Simulation summary

the reaction Ru(CO)5* → Ru(CO)4* + CO* on Ru(0001) precovered with 10.1 H per nm², 1.59 nm² cell | rev-vdW-DF2 (remark: the search may have missed a lower arrangement of the layer) | ZPVE correction to the forward barrier height: -0.02 eV
GaSb (space group F-43m) doped with 5.5×10²⁰ cm⁻³ In occupying 3.12% of the Ga sublattice, neutral dopant repeated periodically, cell clamped at the dopant-free r2SCAN+rVV10 lattice, SO coupling ignored | r²SCAN (remark: the same calculation in HSE06 missed its lab check) | computed E_g(doped) − E_g(undoped), taken between host-like band edges: 0.017 eV
dinickel silicide in Pnma, chlorine interstitial, Cl incorporated from HCl with loss of H2, at its preferred site coordinated to 4 Ni and 2 Si | r²SCAN (remark: not checked against measurements; the small cell strains the interstitial, raising its energy) | dissolution energy neglecting zero-point vibrations: 6.99 eV | dissolution energy including zero-point vibrational energy: 6.99 eV
zincblende zinc sulfide in F-43m, copper-for-zinc substitution | r2SCAN with HSE06 band edges + a polaron self-interaction correction (remark: such peaks were too low in GaN; this method missed its lab check on levels) | E_em (radiative e⁻ capture, initial charge 0): 1.61 eV
the gas-phase dissociative ionization e⁻ + Cu(acac)(py) → Cu(py)⁺ + acac + 2 e⁻, acac: acetylacetonato, py: pyridine | B2GP-PLYP-D3(BJ)//ωB97X-D3(BJ) (remark: not checked against measurements) | thermochemical threshold at 0 K: 9.70 eV
In2O3 in the amorphous state, reaction In-O + HCl → In-Cl + H-O of one molecule with one In-O bond, at one 2.33 Å bond chosen for a low-lying TS, where the attacked In has 6 O neighbors and the leaving O has 4 In, at 105°, 120° and 134° to the bond | r2SCAN on r2SCAN+rVV10 geometries (remark: the same calculation in r2SCAN+rVV10 missed its lab check on reaction energies; a learned potential made the glass; other bonds change too; the search is unsure in glasses with a metal; the molecule falls apart with no barrier; includes a lasting rearrangement of the glass) | energy of the product minus that of the free molecule plus the empty glass: 0.28 eV
hydroxylated (111) surface of bixbyite-type Y2O3 with a bridging OH coverage of 3.1 nm⁻², surface Y atom (bonded to 5 O, and to F and O of the adsorbate; 1.6 Å below the adsorbate-free surface's top heavy atom) beside the adsorbed product of the step OH* + CF3COOH → O2CCF3* + H2O, at a coverage of 0.52/nm² | PBEsol ΔSCF on r2SCAN+rVV10 geometries (remark: its lab check passed, but had no case like this; the product may have lower forms; less sure for a transition metal in a compound) | ΔBE(Y 3d5/2) vs. the substrate peak: 0.24 eV
Y–O bond cleavage in YCl2(H2O)-OY(OH)2(H2O) (a cluster model of Y2O3) by F⁻ in aqueous solution, 3 extra explicit H2O, [etchant] = 1 M, incoming ligand coordinates to the metal first | PBE0-D3(BJ)/SMD//B3LYP-D4 (remark: this method missed its lab check; includes the metal's uptake of water; the metal may hold too few waters; forms with a further bridge, which can be much lower, were left out) | relative Gibbs energy of TS2 (Y-O cleavage and H transfer, 25 °C, separated reactants = 0): -44.5 kJ mol⁻¹ | relative Gibbs energy of the post-reaction complex (25 °C, separated reactants as zero): -62.6 kJ mol⁻¹
copper in Fm-3m, (100) cleavage through a layer of substitutional P on Cu sites, 3.92 P atoms/nm² (1 per 4 primitive surface cells), charge-neutral supercell, cleaved between atomic layers 1.79 Å apart | r²SCAN | traction at a rigid opening displacement of 0.25 Å: 15.8 GPa | traction at a rigid opening displacement of 0.45 Å: 19.7 GPa | traction at a rigid opening displacement of 0.54 Å: 20.2 GPa | traction at a rigid opening displacement of 0.65 Å: 19.6 GPa | traction at a rigid opening displacement of 0.9 Å: 17.1 GPa | traction at a rigid opening displacement of 1.4 Å: 10.5 GPa
the reaction Ti(CH3)Cl3* + H* → Ti(CH3)Cl2* + HCl* on Al-terminated Al3Ti(110) | r2SCAN+rVV10//rev-vdW-DF2 (remark: this method puts whole depositions too far uphill; may include the slab's own magnetism) | ΔE_rxn (species adsorbed separately): 1.71 eV
alpha-alumina in R-3c, complex formed by a gallium-for-aluminum substitution and an yttrium-for-aluminum substitution, charge +1, spin 1/2, about C1 symmetry, nucleus: O with 4 Al at 1.87 to 2.02 Å, 2.43 Å from the atom with the most spin | HSE06 | ¹⁷O HFC principal value A_ii (lowest in magnitude): 4.23 MHz | intermediate-magnitude principal value of the ¹⁷O hyperfine tensor: 4.35 MHz | oxygen-17 hyperfine interaction tensor eigenvalue farthest from zero: -66.4 MHz | core contribution to the ¹⁷O Fermi contact term: 19.6 MHz
monoclinic HfO2(-111) hydroxylated to 2.3 bridged and 2.3 terminal OH groups/nm², N atom (in C9H16HfN2; bonded to 2 C and Hf, and to Hf of the surface; N-C 1.38 to 1.47 Å, N-Hf 2.30 Å, N-surface Hf 2.37 Å) of the adsorbed product of the step O-Hf(C5H5)(NMe2)2* + O → O-Hf(C5H5)(NMe2)(NMeCH2)* + OH (earlier: HfCp(NMe2)3 binds at O-H and loses NMe2 as HNMe2), at a coverage of 0.76/nm² | PBEsol ΔSCF on r2SCAN+rVV10 geometries (remark: not checked against measurements; the product may have lower forms) | core-level N 1s binding-energy shift relative to N bonded to 2 C and Hf in gaseous HfCp(NMe2)3, a mean over 3 such atoms: 0.67 eV
Sn impurity at the coincidence-matched Ru(0001)/bilayer-graphene heterointerface, solute density one per 0.82 nm², 13:16 coincidence cell, 13.9° rotation, graphene strained by -1% and -1% | r2SCAN+rVV10 (remark: not checked against measurements; an idealized interface, with no sites tried inside the graphene) | segregation energy at the most stable site, relative to a substitutional site in bulk Ru (negative = favorable segregation): -1.57 eV
an O vacancy near the interface of amorphous HfO2 on amorphous Al2O3, 4.1 Å into the amorphous Al2O3 from interface 1, at a site bonded to 3 Al | TASK (remark: one site in one model; a metastable level in HSE06; not converged with the cell's size; the same calculation in HSE06 missed its lab check) | ε(+1/0) − E_VBM, a-HfO2: 3.58 eV
CdSe:Cl (wurtzite, P63mc) with Cl_Se on 6.25% of the Se sublattice, 1.1×10²¹ cm⁻³, neutral dopant repeated periodically, cell clamped at the dopant-free r2SCAN+rVV10 lattice, SO coupling ignored | LAK on r2SCAN geometries (remark: the same calculation in HSE06 missed its lab check) | BM shift (undoped host, RBA, same electron density n): 1.501 eV | optical effective mass m*_opt from rigidly filling the undoped host's conduction band with as many electrons: 0.471 m_0 | unscreened plasmon energy of the undoped host at matched electron density in the rigid-band approximation (RBA): 1.79 eV
AlN(10-10), with one F on each top Al and one H on each top N, band of the antisymmetric Al-N stretch of NH bonded to three Al (7 modes per cell), simulation cell of 0.9 nm² | PBEsol | harmonic vibrational frequency (intensity-weighted average): 638 cm⁻¹
a 6-layer stack of WSe2 in AbA BcB CaC BcB CaC AbA stacking, sites lettered from the bottom, anions in capitals | HSE06-D3(BJ) on r2SCAN+rVV10 geometries (remark: not checked against measurements) | electrostatic potential step Δφ across the slab (vacuum above minus below): -137.3 mV | vertical electric polarisation P_2D (upwards taken as positive): -1.216 pC/m
amorphous GaZnO_x (Ga/Zn = 5/1), Ga atom (neighbours O at 1.83, 1.85, 1.86 and 1.89 Å; nearest metal Zn at 3.12 Å; 2.65 Å from the defect) at interstitial H (charge 0; as unbonded H; nearest metals Zn at 2.4 Å, Ga at 2.6 Å, Ga at 2.7 Å, Ga at 2.7 Å and Ga at 2.8 Å) | HSE06 on r2SCAN geometries (remark: a learned potential made the glass; this form is never the stable one in HSE06) | site-projected s spin magnetisation (PAW sphere): -0.002 electrons | p-projected spin density integrated over the atomic PAW sphere: -0.003 electrons | d contribution to the atomic spin moment inside the PAW sphere: -0.001 electrons
monoclinic zirconia in P2_1/c, complex formed by a carbon-for-oxygen substitution and a calcium-for-zirconium substitution, lowest-energy configuration for each charge state | HSE06 (remark: not checked against measurements) | Ω_rel for q = +4 with E_F at the valence-band maximum: 17.2 Å3 | charge-state +4 relaxation volume, Fermi level pinned to the conduction band edge: 14.9 Å3 | dΔE_f/dε for (001) in-plane biaxial strain (positive in tension), q = +4, ε_F = 0 at the VBM: -167 meV/% | strain derivative of the defect formation energy under uniaxial tension along [100], charge state +4, Fermi level at the VBM: -74 meV/%
InGaZnO4 in the amorphous state, O atom (of a hydroxyl; neighbours In at 2.05 Å (which has 6 O), In at 2.12 Å (6 O); H at 0.978 Å; 0.98 Å from the defect) at interstitial H (charge +1; as a hydroxyl; nearest metals Ga at 2.3 Å, In at 2.5 Å, Zn at 2.5 Å, In at 2.8 Å and In at 3.4 Å) | r²SCAN (remark: such values missed their lab check; a learned potential made the glass; includes a lasting rearrangement of the glass; the sign means little, as η is near 1) | ¹⁷O quadrupole coupling C_Q (eQV_zz/h): 6.87 MHz | η_Q: 0.88
monoclinic Hf0.5Zr0.5O2, space group P21/c, anion-doped with nitrogen (3.12% of anion sites) and containing 1.56% compensating oxygen vacancies, epitaxial constraint: polar phase (111), biaxial strain 0%, orientation of lowest energy for this phase, 1 SQS, Hf16Zr16O61N2 | LDA (remark: not checked against measurements; the monoclinic phase is strongly distorted) | relative energy (polar Pca2_1 film = 0): 51.9 meV per formula unit
platinum in Fm-3m, Pd_Pt at the unstable stacking fault along the 1/6[11-2] slip path on (111) | PBEsol on r2SCAN geometries (remark: not checked against measurements) | segregation energy at the site closest to the fault plane (negative = bound): -0.003 eV | E_seg at the most stable site near the fault, negative for binding: -0.011 eV
mixed OH/H2O-terminated GaN(0001), 3:1 OH:H2O over the top Ga atoms, recoil ejection of H2O from the surface, 2.574 eV center-of-mass recoil of H2O along the outward normal, with its O atom 0.52 Å below the highest atom and 1 O-Ga bond to the substrate, cell area 1.05 nm², T = 0 K, one trajectory | r2SCAN molecular dynamics (remark: may be off, as the trajectory didn't conserve energy well) | vertical displacement of H2O at 10.3 fs: 0.51 angstrom | vertical displacement of H2O at 23.8 fs: 1.04 angstrom | vertical displacement of H2O at 38.8 fs: 1.53 angstrom | vertical displacement of H2O at 56.8 fs: 2.04 angstrom | vertical displacement of H2O at 76.3 fs: 2.52 angstrom
hydrogenated amorphous silicon carbide (SiC:H) with 42% H (modelled as Si40C44H60), reaction Si-H + H2S → Si-SH + H2 of one molecule with one Si-H bond, lowest found in a search over such bonds | rev-vdW-DF2 on r2SCAN+rVV10 geometries (remark: barely checked against measurements; the glass is a bond-switching model; probably about 0.2 eV too low, to judge by coupled cluster on molecules) | relative TS energy ΔE_TS (w.r.t. the gas-phase reactant and guest-free glass): 1.41 eV